DFT results

Formula  Symmetry  Case  Functional  Result
Ba₂Nb₅O₉ (barium niobium oxide)  #123  F interstitial  r²SCAN  binding energy of one added F atom 2.06 eV; volume that one added F atom takes up 6.9 Å³; change of the cell's net moment with one F atom added 0.32 μB
Sr₅Bi₃O₁₂ (strontium bismuth oxide)  #2  (100) face  r²SCAN  surface energy 0.94 J/m²